DFT results

When Ti2ZnAl3 (space group P2/m) is calculated with DFT-LDA, the density of states within about 0.4 eV of the Fermi level is 0.515 states/eV per atom. When the (100) surface of CoPtNi2 (space group I-4m2) (7.2 Å film) is calculated with DFT (PBEsol), the net magnetic moment is 0.92 μB/atom. When the (110) facet of F8Fe2Hf (space group I-42m) (7.0 Å film) is calculated with DFT (PBEsol), the electron affinity is 5.52 eV. We ran DFT (PBEsol) on V substituting for Ge in GeS2 (space group I-42d) (1 in 16) (remark: doubtful) and found that its calculated widest gap near the Fermi level is 0.865 eV. Experiment gives undoped GeS2 (amorphous) an optical gap of 3.07 eV. We ran hybrid DFT (HSE06) on the (010) surface of LaO2 (space group P-1) (12.7 Å film) (remark: doubtful: it includes the strain energy of another functional's geometry) and found that its surface energy is 0.48 J/m2. We ran r2SCAN+D3(BJ)+SOC on the (100) facet of Al2BaPt2 (space group I4/mmm) (8.5 Å film) (remark: doubtful) and found that its density of states within about 0.2 eV of the Fermi level is 0.465 states/eV per atom. We ran PET-OMat-S (machine-learned potential) on substitutional tin on the silicon site (Sn_{Si}) (site 1 of 3) in pentatantalum trisilicide (space group Fmmm) (1 in 12) and found that its substitution energy is 1.62 eV. When a (100) slab of Al4CoCu2 (about 12 Å thick (on the ordered crystal's own axes), with Mg for the outermost Al) is calculated with DFT (r2SCAN), the work function is 3.70 eV.